orthorhombic HgZnF4 in Cmmm | LDA | ΔEf -2.0 eV per atom
alpha-cristobalite SiO2, (001) slab, 5.3 Å thick film | PBE+rVV10L | VBM depth below vacuum 7.9 eV; vs experiment: SiO2 (amorphous): ionisation energy 9.4 eV
orthorhombic WMoPt2 in Pmm2, Au substituting for Pt (site 1 of 2), with 25% gold | PBEsol | DOS near EF (about ±0.4 eV) 0.661 states/eV per atom
trigonal Li2BrI in P3m1, neutral Li vacancy defect (next to 3 Br and 1 I), 36-atom supercell, elemental reference states | r2SCAN+D3(BJ) (remark: doubtful: it includes the strain energy of another functional's geometry) | defect formation enthalpy ΔHf 4.2 eV
hexagonal Cu6GaSn in P-6m2, Hg substituting for Ga, on 1 of 6 sublattice sites | r²SCAN | substitution energy 0.7 eV
wurtzite CdS in P63mc, (10-10) slab, 10.7 Å thick film | r²SCAN | calculated E_gap 1.9 eV; vs experiment: bulk CdS (wurtzite, P63mc): band gap 2.45 eV
ZnSnBr6, nanosheet | rSCAN | VBM depth below vacuum 7.5 eV
tetragonal LaPtGe in I41md | PBEsol | volume 22 Å3/atom
rutile TiO2 in P42/mnm, Pd substituting for Ti, with 12.5% palladium | GFN1-xTB (tight binding) | calculated maximum bandgap in the neighbourhood of the Fermi energy 1.330 eV | calculated occupied-unoccupied gap 1.330 eV; vs experiment: undoped TiO2 (rutile, P42/mnm): band gap 3.0 eV (bulk)
orthorhombic PbSiCSn in Pmm2, nanosheet, 1L nanosheet | vdW-DF-cx (remark: doubtful: it includes the strain energy of another functional's geometry) | ΔEf 0.5 eV per atom
orthorhombic TaNb3N4 in Imm2 | PBE (remark: doubtful: it includes the strain energy of another functional's geometry) | ΔEf -1.1 eV per atom
Ni3IrGe2Si2 in I4mm, (100) surface, 6.9 Å film | PBE | surface energy per unit area 1.0 J/m2